Y2CuAu3Al4 (P-4m2) by r2SCAN meta-GGA -> ρ × λ (worst axis) 18.8 ×10⁻¹⁶ Ω m²